Simulation summary

We ran HSE06+MBD-FI (on r²SCAN+rVV10's structures) on NiNb<sub>2</sub>S<sub>5</sub> (Cmcm) (scheme: MBD-FI, parts: layers) and found that its exfoliation energy in HSE06+MBD-FI is 17.6 meV/Å². When titanium trisulfide (TiS<sub>3</sub>) (P2<sub>1</sub>/m) (scheme: MBD-FI, parts: layers) is calculated with HSE06+MBD-FI (on r²SCAN+rVV10's structures), the exfoliation energy in HSE06+MBD-FI is 17.3 meV/Å². We ran HSE06+MBD-FI (on r²SCAN+D4's structures) on AsO2 (Pnma) (scheme: MBD-FI, parts: layers) and found that its exfoliation energy in HSE06+MBD-FI is 46.2 meV/Å². We ran HSE06+MBD-FI (on r²SCAN+D4's structures) on SbSe<sub>2</sub> (C2/m) (scheme: MBD-FI, parts: layers) and found that its exfoliation energy in HSE06+MBD-FI is 16.3 meV/Å². We ran HSE06+MBD-FI (on r²SCAN+rVV10's structures) on vanadium diselenide (VSe<sub>2</sub>) (P6<sub>3</sub>/mmc) (scheme: MBD-FI, parts: layers) and found that its exfoliation energy in HSE06+MBD-FI is 19.52 meV/Å². When aluminum arsenite (AlAsO<sub>3</sub>) (R-3) (scheme: MBD-FI, parts: layers) is calculated with HSE06+MBD-FI, the exfoliation energy in HSE06+MBD-FI is 9.2 meV/Å². When zirconium molybdate (ZrMo<sub>2</sub>O<sub>8</sub>) (P-3m1) (scheme: MBD-FI, parts: layers) is calculated with HSE06+MBD-FI, the exfoliation energy in HSE06+MBD-FI is 27.7 meV/Å². When In<sub>2</sub>ScSe<sub>4</sub> (R-3m) (scheme: MBD-FI, parts: layers) is calculated with HSE06+MBD-FI, the exfoliation energy in HSE06+MBD-FI is 15.7 meV/Å². When Sb<sub>2</sub>Si<sub>3</sub>O<sub>9</sub> (P6<sub>3</sub>/m) (scheme: MBD-FI, parts: layers) is calculated with HSE06+MBD-FI (on r²SCAN+D4's structures), the exfoliation energy in HSE06+MBD-FI is 35.5 meV/Å². We ran HSE06+MBD-FI (on r²SCAN+rVV10's structures) on BiSbTe<sub>3</sub> (R3m) (scheme: MBD-FI, parts: layers) and found that its exfoliation energy in HSE06+MBD-FI is 15.4 meV/Å². We ran HSE06+MBD-FI (on r²SCAN+U+rVV10's structures) on rhombohedral chromium trichloride (scheme: MBD-FI, parts: layers) and found that its exfoliation energy in HSE06+MBD-FI is 9.6 meV/Å². When chromium silicon telluride (CrSiTe<sub>3</sub>) (R-3) (scheme: MBD-FI, parts: layers) is calculated with HSE06+MBD-FI (on r²SCAN+rVV10's structures), the exfoliation energy in HSE06+MBD-FI is 15.82 meV/Å². When CrPSe<sub>4</sub> (C2/m) (scheme: MBD-FI, parts: layers) is calculated with HSE06+MBD-FI (on r²SCAN+rVV10's structures), the exfoliation energy in HSE06+MBD-FI is 14.27 meV/Å². When AgP<sub>15</sub> (P-1) (scheme: MBD-FI, parts: layers) is calculated with HSE06+MBD-FI (on r²SCAN+rVV10's structures), the exfoliation energy in HSE06+MBD-FI is 19.9 meV/Å². When VS3 (P21/m) (scheme: MBD-FI, parts: layers) is calculated with HSE06+MBD-FI (on r²SCAN+rVV10's structures), the exfoliation energy in HSE06+MBD-FI is 17.86 meV/Å². When 2H-tungsten diselenide (scheme: MBD-FI, parts: layers) is calculated with HSE06+MBD-FI (on r²SCAN+rVV10's structures), the exfoliation energy in HSE06+MBD-FI is 21.5 meV/Å².